HSE06 ΔSCF on r2SCAN+rVV10 geometries gives an N atom (bonded to C and N, and to Al of the surface) of intact adsorbed 1,2,4-triazole on amorphous Al2O3 surface at a coverage of 7.2 OH per nm² (surface coverage 0.90 nm⁻²) (remark: one small patch, and a learned potential made the glass; the surface is metastable, as it has a lower form) a N 1s binding energy (referenced to the vacuum level of the adsorbate-free surface, calibrated to one measured line) of 406.14 eV. r2SCAN+rVV10//rev-vdW-DF2 predicts that the loss of CH3* from Al(CH3)* to leave Al* on the Rh(211) facet (remark: this method puts whole depositions too far uphill; the slab's lower magnetic state isn't used) has a reaction energy with each species adsorbed separately of -0.13 eV. r2SCAN+rVV10 predicts that single Cu atom on defective monolayer h-BN (free-standing, 4-atom vacancy: one B and its three first neighbours) (at its final position after adsorption) (remark: this method missed its lab check) has a perpendicular distance from the mid-plane of the sheet of 0.00 angstrom. transition-state theory on r2SCAN+rVV10 predicts that the reaction C6H11O* + H* → C6H12O at a full inhibitor layer of 3-hexyne (bound by hexyne + H* → C6H11*; 2.7 per nm²) on amorphous TiO2 with 4.1 OH per nm² (1.46 nm² cell) (remark: this method missed its lab check on layers' densities and losses; one patch of a glass that a learned potential made) has a base-10 logarithm of the product desorption rate constant in s⁻¹ at 250 °C of 6.5. rev-vdW-DF2 predicts that L10 PdZn has a nearest-neighbor Pd-Pd distance of 2.888 angstrom, a minimum Pd-Zn distance of 2.656 angstrom and a nearest-neighbor Zn-Zn distance of 2.888 angstrom. optB88-vdW//rev-vdW-DF2 predicts that the reaction Ru(Cp)* + H* → Ru* + CpH* on Al-terminated RuAl(100) (remark: this method puts whole depositions too far uphill) has a reaction energy with each species adsorbed separately of 1.33 eV. LDA gives a rutile cell of 8 TiO2 formula units with 1 Ti replaced with Mg and 1 O atom removed ((110) film with in-plane lattice fixed to SnO2, most favorable arrangement found, P1 symmetry, a ≤ b in the ideal rutile frame, one domain, fixed-cell response at 0 K) (remark: the same calculation in r2SCAN+rVV10 missed its lab check; for one orientation of the dopants; the cell is polar, so this may be a frozen ferroelectric's response; undoped rutile TiO2 comes out much too soft) an average static dielectric constant of 37.2, a static dielectric constant perpendicular to the film of 31.5, a static κ along the a axis of 32.3, a static permittivity in the b direction of 32.2 and a static εr along c of 47.3. HSE06 on r2SCAN geometries gives an O atom (bonded to 1 In and 2 Zn; 2.98 Å from the defect) at interstitial H (charge +1; as a hydroxyl; nearest metals Zn at 2.4 Å, Ga at 2.5 Å, Zn at 2.7 Å, Zn at 3.3 Å and Zn at 3.3 Å) in InGaZnO4 (amorphous, low density, 4.75 g/cm³) (remark: such values missed their lab check; a learned potential made the glass; includes a lasting rearrangement of the glass) a ¹⁷O quadrupole coupling constant (C_Q) of 5.93 MHz. r2SCAN+rVV10 predicts that (Gd,Ce):ZrO2, tetragonal P42/nmc, 6.25% Gd plus 3.12% Ce cation-site substitution with compensating vacancies on 1.56% of O sites (σ = 0, single SQS configuration, Zr29Gd2CeO63) has a mass density ρ of 6.263 g/cm3 and an effective IR-active phonon frequency of 228 cm-1. B2GP-PLYP-D3(BJ)//ωB97X-D3(BJ) predicts that gaseous Co(allyl)(CO) (name: (allyl)(carbonyl)cobalt) (remark: not checked against measurements; spin-contaminated; an electronic state is unsure) has a vertical electron affinity (VEA) of 0.05 eV. LC-ωPBE-D3(BJ)/SMD//B3LYP-D4 predicts that the aqueous cleavage of the Ge-S bond of Ge(OH)3-SGeH3 (a cluster model of sulfur-passivated germanium) by water (3 additional explicit water molecules, pure water, associative mechanism) (remark: this method missed its lab check) has a Gibbs free energy barrier at 25 °C (largest rise from the reactants or any preceding minimum) of 93.7 kJ/mol and a lg(k/s⁻¹) per bond from Eyring theory in pure H2O at 25 °C of -3.6. r2SCAN+rVV10 predicts that wurtzite GaN with 25% Zn and 8.33% W on the cation sublattice (σ = 0, single SQS configuration, Ga32Zn12W4N48) (remark: not checked against measurements; the gap is narrow, which makes responses unsure) has a piezoelectrically stiffened longitudinal sound velocity along the c axis of 7.05 km/s. harmonic transition-state theory on rev-vdW-DF2 predicts that *MoOCl4 → *MoCl4 + *O on C2H5*-precovered Mo(110), 3.6 C2H5* nm⁻² (surface cell area 1.12 nm²) (remark: this method missed its lab check on clean surfaces' barriers; the barrier may be too high, as the path starts above the reactants' lowest state; the layer rearranges into a higher form than its reference, and a lower one may exist; may be too fast, as any rise to the separated fragments isn't counted) has a log10 of the reactive uptake coefficient at 300 °C, excluding site blocking by the layer of 0.0. ωB97M-V without VV10//ωB97X-D3(BJ) gives gaseous IrCp(CO)(PH3) (name: carbonyl(cyclopentadienyl)(phosphine)iridium) a permanent dipole moment (PDM) of 2.92 D. HSE06 on r2SCAN geometries predicts that an O atom (bonded to 3 In; 3.79 Å from the defect) at interstitial H (charge -1; as a hydroxyl; nearest metals In at 2.9 Å, In at 2.9 Å, In at 2.9 Å, In at 3.0 Å and In at 3.0 Å) in amorphous In2O3 (remark: such values missed their lab check; a learned potential made the glass; it may ionize in a larger cell; metals trap two of the electrons, and in HSE06 such forms are almost never as stable as charge +1; includes a lasting rearrangement of the glass) has a ¹⁷O quadrupole coupling constant (C_Q) of -5.09 MHz. HSE06 on r2SCAN geometries predicts that an In atom (neighbours O at 2.06, 2.08, 2.12, 2.27 and 2.50 Å; nearest metal In at 3.19 Å; 2.26 Å from the defect) at an O vacancy (charge +1; the missing O was bonded to 3 In and 1 Zn; nearest metals In at 2.0 Å, In at 2.3 Å, Zn at 2.4 Å, In at 2.4 Å and Zn at 3.2 Å) in a-In–Ga–Zn–O with cation ratio In:Ga:Zn = 4:1:1 (remark: a learned potential made the glass; it may ionize in a larger cell; this form is never the stable one in HSE06) has a s-orbital spin population in the atom's PAW sphere of 0.014 electrons, an atomic p spin population (PAW sphere) of 0.006 electrons and an on-site d spin population (PAW sphere) of 0.005 electrons. PBE0-D3(BJ)/SMD//B3LYP-D4 with no outer waters gives the aqueous equilibrium [Mn(H2O)6]²⁺ + C2H4O7P2⁴⁻ ⇌ [Mn(C2H4O7P2)(H2O)4]²⁻ + 2 H2O (ligand, in any protonation state: 1-hydroxyethane-1,1-diphosphonate) (remark: the same calculation in ωB97M-V/SMD missed its lab check; the method's mean absolute error on like measurements is 8.8 log units) a log₁₀ K_bind (25 °C) of 29.2. HSE06 gives O_i in a-In-Zn-O (In:Zn = 1:5) (at a site where it rests at charge 0 as a peroxide ion, with O bonded to Zn at 2.05 Å, In at 2.39 Å, and O bonded to Zn at 2.03 Å, Zn at 2.22 Å, Fermi level at the conduction band minimum, against ½O2) (remark: a learned potential made the glass; not checked against measurements, and a related check on crystals missed; a single hole may be bound too weakly; one site in one model) a charged-state formation energy (q = -1) of 0.56 eV. one-shot HSE06 on r2SCAN+rVV10 orbitals and geometries gives a free-standing (011) film of 4 cation layers cut from polar orthorhombic (Pca21) HfO2 (polar axis c, with 1 × (F⁻ added on the positive face and O replaced by F on the negative face) per 37 Å² cell) (remark: this method missed its lab check; the k-mesh can miss a band edge) an ionization energy from the bulk VBM at the positive polar surface of 9.39 eV and an ionization energy from the bulk VBM at the negative polar surface of 7.50 eV. HSE06 gives interstitial H in amorphous In-Ga-Zn oxide (In:Ga:Zn = 2:1:3) (remark: a learned potential made the glass; not checked against measurements; the RPA puts such levels lower in energy; some of its traps are shallow in r2SCAN, and may ionise in a larger cell) a sample-to-sample standard deviation of the ε(+1/-1) charge transition level, each charge state at its most stable site of 0.27 eV. transition-state theory on r2SCAN+rVV10 predicts that the reaction N-H* + Ru(tmm)(CO)3 → N-Ru(CO)3(tmm·H)* (Ru(tmm)(CO)3 = tricarbonyl(trimethylenemethane)ruthenium) at a full inhibitor layer of methanesulfonic acid (bound by MeSO3H + NH2* → CH3SO3* + NH3; 3.4 per nm²) on amorphous Si3N4 with 4.3 NH2 and 4.3 NH per nm² (1.16 nm² cell, gas at 10 Pa) (remark: not checked against measurements; a higher saddle may lie on the way; from a constrained structure, not a true saddle; its edge-sharing tetrahedra may be unusually reactive; one patch of a glass that a learned potential made; the slab has a lower form; the true top may be higher; with estimated vibrations) has a log10 of the forward prefactor in s⁻¹ at 250 °C, with the adsorbed state as the initial state of 13.2 and a log10(k/s⁻¹) from the adsorbed state at 250 °C of -13.8. transition-state theory on ωB97M(2)//PBE0-D3(BJ) with Lindemann falloff gives the gas-phase reaction Zn(iPr-amd)(C2H5) → ZnH(iPr-amd) + C2H4 (iPr-amd: N,N'-diisopropylacetamidinate) (remark: the same calculation in ωB97M-V missed its lab check on main-group rates) a log₁₀ of the unimolecular rate constant k_uni (s⁻¹) at 300 °C in 100 Pa of N2 of -5.1. r2SCAN gives the Ag_Si–H_i complex in diamond cubic elemental silicon (space group Fd-3m) (net magnetization 1 μB (q = -1), 0 μB (q = -2)) (remark: one charge would lose its carrier to a band; this level is far from its measurements; such barriers missed their lab check, and real ones can be far lower) a ΔEb for e⁻ capture (Marcus), initial charge state -1 of 0.17 eV. rev-vdW-DF2 predicts that the sublimation Li8(OtBu)8(s) → Li8(OtBu)8(g) (molecular solid crystallizing in I-4, primitive cell containing 1 formula unit) (remark: this method missed its lab check on differences between like compounds; probably too high, as the crystal has no thermal expansion or disorder; the crystal's structure is less sure, from a coarse mesh) has an entropy change on sublimation at 298 K and 1 bar of 280 J/(mol K). r2SCAN ΔSCF on r2SCAN+rVV10 geometries predicts that an Al atom (in AlClHO; bonded to O and Cl, and to 2 O of the surface) of the adsorbed product of the step O-AlCl2* + H2O → O-AlCl(OH)* + HCl (earlier: AlCl3 monomer binds at O-H and loses Cl as HCl) on α-cristobalite SiO2 (101) with silanol number αOH = 4.9 nm⁻² (single silanols) (surface coverage 0.61 nm⁻²) (remark: its lab check passed, but had no case like this; its calibration, in a metal, may not carry over; the product may have lower forms) has an Al 2p3/2 binding energy (referenced to the vacuum level of the adsorbate-free surface, calibrated to one measured line) of 80.73 eV. HSE06 predicts that the Na_As defect in monoclinic arsenic(III) telluride (4i Wyckoff site, 3 Te neighbours, mean distance 2.66 Å) has a shortest Na–Te separation, defect charge 0 of 3.15 angstrom, an off-center displacement of Na (charge state 0) of 0.66 angstrom, a shortest Na–Te separation, defect charge -2 of 3.07 angstrom and an off-center displacement of Na (charge state -2) of 0.80 angstrom. TASK on r2SCAN geometries predicts that Si3Ge (P-4m2) with B on 6.25% of the Ge sites (7.5×10²⁰ cm⁻³) (ordered alloy, periodic array of neutral dopants, at the undoped r2SCAN lattice, no spin-orbit coupling) (remark: not checked against measurements) has a Fermi velocity relative to that of the undoped band, corrected for supercell zone folding of 0.99, a spectral weight of the band crossing EF after unfolding of 98 %, a relative B weight in the band's Fermi-surface states of 1.9 % and a fraction of the band on the replaced host atom prior to doping, at the Fermi surface of 2.2 %. ωB97M-V/SMD//B3LYP-D4 with 12 explicit outer waters and a learned potential's vibrations predicts that the aqueous conversion of [Ga(C2H4NO2)(H2O)4]²⁺ (octahedral, singlet, ligand bound by 1 amine N and 1 carboxyl O) to [Ga(C2H5NO2)(OH)(H2O)4]²⁺ (octahedral, singlet, ligand bound by 1 carboxyl O, protonated at amine N) (balanced by liquid water; ligand, in any protonation state: glycinate) (remark: not checked against measurements; unsure by about 10 kJ/mol) has a Gibbs energy change under standard-state conditions at 25 °C of 26.0 kJ/mol. ωB97M-V//ωB97X-D3(BJ) predicts that the gas-phase dissociation CuCl(C2Me2)⁺ → Cu(C2Me2) + Cl⁺ (C2Me2: 2-butyne) (remark: not checked against measurements; the double hybrid and the other functionals disagree) has a dissociation energy at 0 K of 9.17 eV. r2SCAN+rVV10 gives 180° domain wall on (010) in ferroelectric orthorhombic Pca2_1 ZrO2 with Al substituted for Zr at the wall (tetragonal order reversed and polar layers in registry across the DW (local Pbca structure), defect charge -1, site (0, 0, 0) of the nonpolar reference cell, 1 defect/54 Å² of DW) a d_min(Al) at the lowest-energy domain-wall site of 1.84 angstrom, a Bader charge of Al at its most stable site at the domain wall of 2.59 e, a minimum Al bond length in the lower-energy domain of 1.90 angstrom and an Al Bader charge in the more stable domain of 2.60 e. r2SCAN-D4//ωB97X-D3(BJ) gives the addition reaction WOCl4 + NH3 → W(NH2)(OH)Cl4 in the gas phase (remark: not checked against measurements) a H(TS) − H(separated reactants) at 298 K on the singlet (S = 0) surface of 107.1 kJ/mol. rev-vdW-DF2 gives the *Al(N(CH3)2)2 + *RhCl(CO)2 → *Al(N(CH3)2)2Cl + *Rh(CO)2 step over the Al–Rh-terminated RhAl (110) facet a stretched Rh-Cl bond length in the TS geometry (bond breaking) of 2.39 angstrom, a length of the forming Al-Cl bond in the transition state of 4.00 angstrom, an absolute value of the transition-state imaginary frequency, frozen slab of 20 cm-1, a q_Bader(ads) at the TS of -0.99 e and a ΔZPE‡ (forward) of -0.02 eV.